PET-OMat-S (machine-learned potential) run on ordered ZnS₀.₇₅Se₀.₂₅ (space group P4̄3m) finished: mean atomic volume = 21.0 Å³ per atom
GGA-PBEsol run on fcc copper finished: transverse elastic wave velocity in the polycrystal = 2.521 km s⁻¹, Debye temperature from elastic wave velocities = 375.2 K [lab value: transverse speed of sound 2325 m/s (293 K), Debye temperature 310 K (fcc, approximate, temperature dependent)]
HSE06@PBE run on Ag2S (space group Pn-3m) finished: calculated smallest direct gap = 2.759 eV [lab value: Ag2S (low-temperature monoclinic, P21/c): band gap 1.0 eV (298 K)]
PET-OMAD-S (machine-learned potential) run on OsHf (space group Pm3̄m) finished: VRH shear modulus G = 108.1 GPa, Young's modulus (Voigt–Reuss–Hill average) = 278.2 GPa, elastic stiffness c11 = 377.6 GPa, elastic stiffness c12 = 137.2 GPa, elastic stiffness c44 = 100.8 GPa, polycrystalline Poisson's ratio ν (Hill average) = 0.287
PBE+U run on Zn₂MgSe₃ (space group I4̄m2) finished: hole effective mass (harmonic mean over directions) = 0.327 m_0
HSE03 run on B1 indium monoantimonide finished: calculated band-gap energy = 0.00 eV [lab value: InSb (zincblende, F-43m): band gap 0.17 eV (300 K)]
GGA-PBEsol run on Al₂YScN₄ (space group R3m) finished: calculated band-gap energy = 0.22 eV
GGA-PBEsol run on cubic boron monoarsenide (space group F4̄3m), at 3 GPa finished: electron effective mass m* = 0.29 m_0